Calculated properties

At the one-shot HSE06 on r2SCAN+rVV10 orbitals and geometries level, a free-standing (100) film of 6 cation layers cut from polar orthorhombic (Pca21) Hf0.5Zr0.5O2 (polar axis c, Hf and Zr in alternate planes, 1×2 cell, bare, doped with 1 Ti for Hf per 51 Å² cell, dopants in the second cation layer at the face with the lower vacuum level before doping) (remark: the same calculation in r2SCAN+rVV10 missed its lab check; the doped film is only metastable with the dopants in the middle) shows a segregation energy relative to the slab center (negative = favorable) of 0.009 eV per Ti.
According to a collision-limit estimate on r2SCAN-D4//PBE0-D3(BJ), the gas-phase reaction HfCp2I2 → HfCp2I + I (remark: not checked against measurements) has an upper-bound log10 k(p→∞) at 200 °C, with k in s⁻¹ of -15.4, an upper-bound log10 k(p→∞) at 300 °C, with k in s⁻¹ of -9.8 and an upper-bound log10 k(p→∞) at 400 °C, with k in s⁻¹ of -5.8.
At the LDA level, (Al + Ta)-doped rutile TiO$_2$ (8-f.u. cell, Ti sites substituted with 1 Al and 1 Ta) ((110) film, biaxial strain ε = +2%, minimum-energy configuration among those sampled, P1) (remark: not checked against measurements; for one orientation of the dopants) shows a calculated band gap of 2.0 eV.
According to ωB97M-V/SMD//B3LYP-D4, the cleavage of the Sn–O bond by aqueous F⁻ in the Sn(OH)$_3$-OSn(OH)$_3$ cluster model of SnO$_2$ (explicit solvation by 6 further H2O, 1 mol dm⁻³ etchant, mechanism in which the metal first coordinates the new ligand) (remark: this method missed its lab check; rough, as its top isn't a saddle; a lower path may exist; the metal has fewer neighbors than in many solids, so may react far more easily than its film; the metal may hold too few waters; ωB97M-V's barriers on metals are below measured ones; forms with a further bridge, which can be much lower, were left out) has a free energy of activation ΔG$_{act}$ (25 °C, max. rise from reactants or any prior minimum) of 84.6 kJ mol⁻¹ and a log10 of the per-bond transition state theory rate in s⁻¹ at 25 °C in 1 M etchant of -2.0.
According to PBEsol, Ag$_{\mathrm{Fe}}$ in bcc Fe in Im$\bar{3}$m (remark: the same calculation in RPBE missed its lab check) has a diagonal component of the isotropic elastic dipole tensor, P$_{11}$ = P$_{22}$ = P$_{33}$ (positive for lattice expansion) of 8.7 eV.
According to optB88-vdW//rev-vdW-DF2, the reaction CHNC(CH3)NC* → CH3CNCH* + CN* on Ir(111) (remark: the same calculation in rev-vdW-DF2 missed its lab check) has an E$_a$ from the adsorbed reactant of 1.59 eV.
At the scalar-relativistic r2SCAN level, an isolated pair of neutral Co and Ir atoms (lowest electronic state found) shows a highest occupied molecular orbital energy at a separation of 1.4 Å of -4.25 eV, a highest occupied molecular orbital energy at a separation of 1.5 Å of -4.49 eV, a highest occupied molecular orbital energy at a separation of 1.6 Å of -4.53 eV, a highest occupied molecular orbital energy at a separation of 1.8 Å of -4.12 eV and a highest occupied molecular orbital energy at a separation of 2 Å of -4.64 eV.
According to rev-vdW-DF2//r2SCAN+rVV10, the reaction [C5H14NSi]* + Ru(dmpd)2 → dmpd* + [C5H14NSi]Ru(dmpd)* (Ru(dmpd)2 = bis(2,4-dimethylpentadienyl)ruthenium) at a full inhibitor layer of (dimethylamino)trimethylsilane (bound by SiMe3(NMe2) → SiC5H14N* + ½ H2; 1.9 per nm²) on clean (0001) surface of ruthenium (supercell area of 1.57 nm²) (remark: not checked against measurements; from a constrained structure, not a true saddle) has an apparent activation energy relative to the separated reactants of 3.45 eV and an energy barrier with respect to the adsorbed state of 3.60 eV.